Calculated properties

1. Si0.5Ge0.5(100)-p(2×2) (clean, asymmetric-dimer model), surface Si atom (bonded to 2 Si and Ge, and to N of the adsorbate; 0.6 Å below the adsorbate-free surface's top heavy atom) beside intact adsorbed Hf(NMe2)4, θ = 0.82 nm⁻²: r2SCAN+rVV10 (remark: one random arrangement of the alloy; a bond of the surface opens) min. Si-Si bond distance 2.35 Å, max. Si-Si bond distance 2.36 Å, length of the Si–Ge bond 2.45 Å, bond length between surface Si and adsorbate N 1.85 Å
2. p(2×2) asymmetric-dimer reconstruction of clean Si(100), surface Si atom (bonded to 3 Si, and to Ti of the adsorbate; 0.4 Å below the adsorbate-free surface's top heavy atom) beside intact adsorbed TiI4, θ = 0.85 nm⁻²: r2SCAN+rVV10 (remark: at best metastable, as a reacted form is lower) min. Si-Si bond distance 2.34 Å, max. Si-Si bond distance 2.45 Å, bond length between surface Si and adsorbate Ti 2.54 Å